Compound & Space group & Method & Result \\
\hline
NiPtIrO6 & P-31c, trigonal & r²SCAN+U & mean Bader charge on nickel atoms 1.44 e; mean Bader charge on platinum atoms 1.72 e; mean Bader charge on iridium atoms 2.18 e; mean Bader charge on oxygen atoms -0.89 e \\
Mg4In2Ga & Immm & r2SCAN meta-GGA & mean Bader charge on magnesium atoms 1.39 e; mean Bader charge on indium atoms -1.36 e; mean Bader charge on gallium atoms -2.82 e \\
Mg5Zn3 & I4/mmm & r2SCAN meta-GGA & mean Bader charge on magnesium atoms 1.27 e; mean Bader charge on zinc atoms -2.11 e \\
TiTa5Ir2 & P-4m2 & r2SCAN meta-GGA & mean Bader charge on titanium atoms 1.25 e; mean Bader charge on tantalum atoms 0.71 e; mean Bader charge on iridium atoms -2.39 e \\
SrWON2 & P21/c, monoclinic & r2SCAN meta-GGA & mean Bader charge on strontium atoms 1.59 e; mean Bader charge on tungsten atoms 2.67 e; mean Bader charge on oxygen atoms -1.32 e; mean Bader charge on nitrogen atoms -1.47 e \\
Zr2BiP & P63/mmc, hexagonal & r2SCAN meta-GGA & mean Bader charge on zirconium atoms 1.55 e; mean Bader charge on bismuth atoms -1.16 e; mean Bader charge on phosphorus atoms -1.94 e \\
Sr2CuZn6Al & R-3m & r2SCAN meta-GGA & mean Bader charge on strontium atoms 1.36 e; mean Bader charge on copper atoms -0.53 e; mean Bader charge on zinc atoms -0.44 e; mean Bader charge on aluminum atoms 0.47 e \\
LiY2Ti2O5S2 & Immm & r2SCAN meta-GGA & mean Bader charge on lithium atoms 0.90 e; mean Bader charge on yttrium atoms 2.13 e; mean Bader charge on titanium atoms 2.15 e; mean Bader charge on oxygen atoms -1.35 e; mean Bader charge on sulfur atoms -1.34 e \\
Cs2RbInO3 & C2/m, monoclinic & r²SCAN+rVV10 & mean Bader charge on cesium atoms 0.80 e; mean Bader charge on rubidium atoms 0.81 e; mean Bader charge on indium atoms 1.66 e; mean Bader charge on oxygen atoms -1.36 e \\
Ba2ScMg2Bi4 & C2/m & r²SCAN+rVV10 & mean Bader charge on barium atoms 1.27 e; mean Bader charge on scandium atoms 1.55 e; mean Bader charge on magnesium atoms 1.50 e; mean Bader charge on bismuth atoms -1.77 e \\
C13H13N3O5 & P-1, triclinic & r²SCAN+rVV10 & mean Bader charge on carbon atoms 0.20 e; mean Bader charge on hydrogen atoms 0.22 e; mean Bader charge on oxygen atoms -0.93 e; mean Bader charge on nitrogen atoms -0.27 e \\
RbIn3Br4 & Cmmm & r²SCAN+rVV10 & mean Bader charge on rubidium atoms 0.83 e; mean Bader charge on indium atoms 0.72 e; mean Bader charge on bromine atoms -0.75 e \\